DFT results

β-tin-type indium antimonide(100) slab (space group I-4m2), t_film = 8.7 Å | r2SCAN+SOC (remark: doubtful: it includes the strain energy of another functional's geometry) | surface energy γ: 0.36 J/m^2
orthorhombic titanium monosilicide (TiSi) (space group Cmmm), (100) surface, t_film = 5.4 Å | rVV10 (remark: doubtful: it includes the strain energy of another functional's geometry) | surface energy γ: 1.71 J/m^2
CdHgTe2 (space group P3m1), (11-20) surface, 11.5 Å film | PBE+D3 | surface energy γ: 0.26 J/m^2
monoclinic Ni2GeSi(001) slab (space group P2_1/m), t_film = 5.7 Å | SevenNet-0 (machine-learned potential) | surface energy γ: 0.95 J/m^2
tetragonal calcium diazenide (CaN2) (space group I4/mmm), (100) surface, t_film = 10.6 Å | PBEsol | surface energy γ: 0.64 J/m^2
FeNiB2 (space group Pmn21), (010) surface, 20.8 Å film | PBEsol (remark: doubtful: it includes the strain energy of another functional's geometry) | surface energy γ: 2.81 J/m^2
NiAs-type chromium antimonide(11-20) slab (space group P6_3/mmc), t_film = 4.0 Å | PBE | surface energy γ: 0.74 J/m^2
monoclinic Co2GeSi(100) slab (space group P2_1), t_film = 13.6 Å | PBEsol (remark: doubtful: it includes the strain energy of another functional's geometry) | surface energy γ: 1.80 J/m^2
AuLiGa (space group F-43m), (110) surface, 6.4 Å film | r2SCAN | surface energy γ: 0.67 J/m^2
beta-tin(001) slab, t_film = 8.7 Å | r2SCAN+rVV10 (remark: doubtful: it includes the strain energy of another functional's geometry) | surface energy γ: 0.78 J/m^2 [observed: Sn (I41/amd): mean surface energy 0.685 J/m² (in Sn vapour, wire stretching)]
B20 nickel monosilicide(001) slab, t_film = 9.0 Å | LDA | surface energy γ: 1.16 J/m^2
tetragonal LaNi2Ge2(100) slab (space group I4/mmm), t_film = 6.2 Å | AM05 | surface energy γ: 1.61 J/m^2
BiSb3 (space group R3m), (11-20) surface, 6.6 Å film | PBE (remark: doubtful: it includes the strain energy of another functional's geometry) | surface energy γ: 0.45 J/m^2
monoclinic BaSbCl(010) slab (space group Cc), t_film = 5.3 Å | PET-OMat-S+D3(BJ) (machine-learned potential) (remark: doubtful: the cells may differ in a second way, such as a distortion that only some of them made, so their differences needn't come from the stated change) | surface energy γ: -0.06 J/m^2
tetragonal InGaN2(110) slab (space group I-42d), t_film = 5.1 Å | MACE-MPA-0 (machine-learned potential) | surface energy γ: 1.43 J/m^2
orthorhombic magnesium germanium nitride(010) slab (space group Pna2_1), t_film = 6.6 Å | PBE+D3 (remark: doubtful: it includes the strain energy of another functional's geometry) | surface energy γ: 2.05 J/m^2
marcasite-type osmium diantimonide(100) slab, t_film = 11.9 Å | MS2 (remark: doubtful: it includes the strain energy of another functional's geometry) | surface energy γ: 2.20 J/m^2
D0a TaNi3(100) slab, t_film = 8.5 Å | PET-OMat-S (machine-learned potential) | surface energy γ: 2.31 J/m^2
C54 TiSi2 (space group Fddd), (010) surface, 4.1 Å film | PET-OMat-S (machine-learned potential) | surface energy γ: 1.89 J/m^2
YVO4 (space group I41/amd), (110) surface, 5.0 Å film | PBEsol | surface energy γ: 0.78 J/m^2
tetragonal SnPb2CGe2(100) slab (space group I-4m2), t_film = 4.2 Å | PBEsol | surface energy γ: 0.54 J/m^2
MnP-type platinum silicide(100) slab, t_film = 11.2 Å | PBE (remark: doubtful: it includes the strain energy of another functional's geometry) | surface energy γ: 1.51 J/m^2
ε-Au3In(100) slab, t_film = 7.2 Å | PBE | surface energy γ: 0.61 J/m^2
orthorhombic GeSi2C2Sn(100) slab (space group Imm2), t_film = 9.3 Å | PBEsol | surface energy γ: 1.68 J/m^2
trigonal MgHgZnS3(11-20) slab (space group P3m1), t_film = 6.0 Å | PBEsol | surface energy γ: 0.45 J/m^2
InN (space group F-43m), (110) surface, 14.1 Å film | vdW-DF-cx (remark: doubtful: it includes the strain energy of another functional's geometry) | surface energy γ: 1.59 J/m^2
orthorhombic Pt2GeSi(100) slab (space group Pmn2_1), t_film = 7.3 Å | PET-OMAD-S (machine-learned potential) | surface energy γ: 1.53 J/m^2
trigonal GeSiCSn(11-20) slab (space group P3m1), t_film = 5.6 Å | rev-vdW-DF2 (remark: doubtful: it includes the strain energy of another functional's geometry) | surface energy γ: 1.08 J/m^2
monoclinic HfTiSi2(010) slab (space group P2_1/m), t_film = 9.2 Å | PET-OMat-S (machine-learned potential) | surface energy γ: 1.82 J/m^2
tetragonal LaPtGe(110) slab (space group I4_1md), t_film = 6.0 Å | PBEsol | surface energy γ: 1.15 J/m^2
orthorhombic MgZn3O4(010) slab (space group Amm2), t_film = 7.9 Å | LDA (remark: doubtful: it includes the strain energy of another functional's geometry) | surface energy γ: 2.93 J/m^2
Ag2InGaSe4 (space group I-4), (100) surface, 15.0 Å film | PBE+D3 (remark: doubtful: it includes the strain energy of another functional's geometry) | surface energy γ: 0.80 J/m^2